DFT results

Crystal & Space group & System & Method & Remark & Apparent carrier density 1/(e·abs(⟨R$_{H}$⟩)) at 295 K [×10²² cm⁻³] & Ratio of Hall mobility to mean free path (in nm) at 295 K [cm²/(V s)] \\
\hline
LuPtSi & Pnma & r2SCAN-relaxed structure, b < a < c & r2SCAN + Boltzmann transport with a constant mean free path & this method missed its lab check; so anisotropic that a polycrystal's value can lie far from the mean & 2.43 & 1.52 \\
Li$_{2}$ZnGe & P6$_{3}$/mmc & after r2SCAN structural relaxation & r2SCAN + Boltzmann transport with a constant mean free path & this method missed its lab check; the bands' parts of the mean Hall coefficient nearly cancel, so unequal scattering could change even its sign; so anisotropic that a polycrystal's value can lie far from the mean & 0.901 & 1.38 \\
SrCo2Al9 & P6/mmm & r2SCAN structure & r2SCAN with spin–orbit coupling + Boltzmann transport with a constant mean free path & the same calculation in r2SCAN missed its lab check & 0.580 & 3.19 \\
CaCu5-type LaCu$_{5}$ & P6/mmm & after r2SCAN structural relaxation & PBEsol + Boltzmann transport with a constant mean free path & the same calculation in r2SCAN missed its lab check; so anisotropic that a polycrystal's value can lie far from the mean & 2.08 & 2.97 \\
La2B3Cl & P-6m2 & r2SCAN structure & HSE06 + Boltzmann transport with a constant mean free path & the same calculation in r2SCAN missed its lab check; the mean Hall coefficient's sign depends on the scattering that is assumed & 1.33 & 1.00 \\
Bi2Te3-type In$_{2}$Te$_{3}$ & - & after r2SCAN structural relaxation & LAK + Boltzmann transport with a constant mean free path & the same calculation in r2SCAN missed its lab check; without dispersion, so weakly bound layers or chains may lie too far apart; so anisotropic that a polycrystal's value can lie far from the mean & 0.625 & 1.28 \\
ReGa$_{3}$ & P4$_{2}$/mnm & after r2SCAN structural relaxation & PBEsol + Boltzmann transport with a constant mean free path & the same calculation in r2SCAN missed its lab check & 1.82 & 1.10 \\
Os2Al3 & I4/mmm & r2SCAN structure & PBEsol + Boltzmann transport with a constant mean free path & the same calculation in r2SCAN missed its lab check; so anisotropic that a polycrystal's value can lie far from the mean & 2.00 & 2.04 \\
K2Au3 & Immm & r2SCAN structure, axes a < b < c & HSE06 + Boltzmann transport with a constant mean free path & the same calculation in r2SCAN missed its lab check; so anisotropic that a polycrystal's value can lie far from the mean & 1.75 & 1.32 \\
SrPd2Ge2 & I4/mmm & r2SCAN structure & HSE06 + Boltzmann transport with a constant mean free path & the same calculation in r2SCAN missed its lab check & 14.8 & 0.374 \\
Ca$_{5}$Pt$_{2}$ & C2/c & r2SCAN-relaxed structure, b < c < a & HSE06 + Boltzmann transport with a constant mean free path & the same calculation in r2SCAN missed its lab check & 1.31 & 1.81 \\
Ni$_{2}$Ge & P6$_{3}$/mmc & after r2SCAN structural relaxation & HSE06 + Boltzmann transport with a constant mean free path & the same calculation in r2SCAN missed its lab check; the lattice has imaginary phonons at 295 K in one or more functionals & 7.46 & 0.993 \\
LuNiGa$_{2}$ & Cmcm & crystal structure from r2SCAN, cell edges a, c, b in order of increasing length & HSE06 + Boltzmann transport with a constant mean free path & the same calculation in r2SCAN missed its lab check & 1.54 & 2.53 \\
tetragonal PdBi$_{2}$ & - & after r2SCAN structural relaxation & HSE06 + Boltzmann transport with a constant mean free path & the same calculation in r2SCAN missed its lab check; without dispersion, so weakly bound layers or chains may lie too far apart; the lattice has imaginary phonons at 295 K in one or more functionals & 2.54 & 1.99 \\
Y$_{2}$Ni$_{2}$In & P4/mbm & after r2SCAN structural relaxation & r2SCAN + Boltzmann transport with a constant mean free path & this method missed its lab check; the bands' parts of the mean Hall coefficient nearly cancel, so unequal scattering could change even its sign & 9.84 & 0.413 \\
KZrS$_{2}$ & R$\bar{3}$m & after r2SCAN structural relaxation & LAK + Boltzmann transport with a constant mean free path & the same calculation in r2SCAN missed its lab check; the lattice has imaginary phonons at 295 K in one or more functionals; so anisotropic that a polycrystal's value can lie far from the mean & 1.71 & 1.82 \\
Pt$_{3}$Bi$_{2}$Se$_{2}$ & I2$_{1}$3 & after r2SCAN structural relaxation & r2SCAN + Boltzmann transport with a constant mean free path & this method missed its lab check; the bands' parts of the mean Hall coefficient nearly cancel, so unequal scattering could change even its sign & 3.13 & 0.612 \\
CaPtGe$_{2}$ & Immm & structure optimized with r2SCAN, axes chosen so that c > b > a & PBEsol + Boltzmann transport with a constant mean free path & the same calculation in r2SCAN missed its lab check; so anisotropic that a polycrystal's value can lie far from the mean & 9.21 & 0.299 \\
SrPd$_{2}$Si$_{2}$ & I4/mmm & after r2SCAN structural relaxation & r2SCAN + Boltzmann transport with a constant mean free path & this method missed its lab check; the bands' parts of the mean Hall coefficient nearly cancel, so unequal scattering could change even its sign & 16.3 & 0.348 \\
HfRhSi & Pnma & r2SCAN-relaxed structure, b < a < c & PBEsol + Boltzmann transport with a constant mean free path & the same calculation in r2SCAN missed its lab check & 7.67 & 0.497 \\
IrIn$_{2}$ & Fddd & structure optimized with r2SCAN, axes chosen so that c > b > a & PBEsol + Boltzmann transport with a constant mean free path & the same calculation in r2SCAN missed its lab check & 5.17 & 0.851 \\
Mg$_{2}$Ru$_{5}$B$_{4}$ & Pbam & structure optimized with r2SCAN, axes chosen so that b > a > c & r2SCAN with spin–orbit coupling + Boltzmann transport with a constant mean free path & the same calculation in r2SCAN missed its lab check; so anisotropic that a polycrystal's value can lie far from the mean & 3.37 & 1.03 \\
LiRh$_{2}$Ge & Fm$\bar{3}$m & after r2SCAN structural relaxation & r2SCAN with spin–orbit coupling + Boltzmann transport with a constant mean free path & the same calculation in r2SCAN missed its lab check & 2.08 & 2.71 \\
tetragonal YC2 & I4/mmm & r2SCAN structure & r2SCAN with spin–orbit coupling + Boltzmann transport with a constant mean free path & the same calculation in r2SCAN missed its lab check & 2.73 & 2.15 \\